## YGePo [#164]
DFT (r2SCAN) results
total magnetic moment per atom: 0.0 μB/atom

## SnIr$_{5}$Sc$_{2}$B$_{2}$(111) [#127]
DFT (r2SCAN) results
specific surface energy: 2.1 J/m^2

## Ti$_{2}$Cr$_{3}$S$_{6}$ [#148]
DFT (r2SCAN) results
atomic volume: 16 Å³/atom

## Ca$_{3}$CSe [#62]
DFT (r2SCAN) results
calculated density: 2.95 g/cm^3
ΔE vs. competing phases: 243 meV per atom
energy of cohesion: 4.06 eV/atom

## InGaSb2 [C2/m]
r2SCAN+rVV10 results
calculated density: 5.54 g/cm^3
ΔE vs. competing phases: 175 meV per atom
energy of cohesion: 2.85 eV/atom
density of states at the Fermi level: 0.03 per eV per atom

## V$_{5}$Nb$_{2}$O$_{10}$ [#2]
DFT (r2SCAN) results
atomic volume: 11 Å³/atom

## Bi$_{3}$Ba$_{5}$ [#193]
r2SCAN+rVV10 results
shear modulus G: 16 GPa
Young's modulus of elasticity: 40 GPa

## La3Si3Sb [Cmcm]
DFT (r2SCAN) results
remark: the magnetic order is undecided
largest atom-resolved magnetic moment: 0.13 Bohr magnetons
magnetization: 0.02 T
abs((N_↑ − N_↓)/(N_↑ + N_↓)) at E$_{F}$: 28 %

## BeHgCu$_{2}$O$_{5}$ [#14]
r2SCAN+rVV10 results
total magnetic moment per atom: 0.0 μB/atom

## Bi$_{4}$Pd$_{3}$CoSc$_{4}$ [#215]
r2SCAN+rVV10 results
calculated density: 8.91 g/cm^3
ΔE vs. competing phases: 46 meV per atom
energy of cohesion: 4.56 eV/atom
density of states at the Fermi level: 0.41 per eV per atom

## GaFe$_{3}$O$_{6}$ [#46]
r2SCAN+U results
largest atom-resolved magnetic moment: 3.96 Bohr magnetons
magnetization: 1.07 T
energetic preference for ferromagnetism over the lowest-lying alternative ordering: -113 meV per magnetic atom

## Cr$_{2}$Mg$_{2}$S$_{5}$ [#12]
r2SCAN+rVV10 results
formation energy: -1.3 eV/atom

## NaMgIrH6 [F-43m], start: r²SCAN
GW (G₀W₀@r2SCAN) results
theoretical band gap: 5.7 eV

## AlCo$_{8}$Si$_{4}$ [#166]
DFT (PBEsol) results
formation energy: -0.5 eV/atom

## NiGeRuO5 [I4/mmm]
r2SCAN+U results
formation energy: -1.3 eV/atom

## Co$_{5}$AgO$_{8}$ [#119]
r2SCAN+U results
calculated density: 6.41 g/cm^3
ΔE vs. competing phases: 85 meV per atom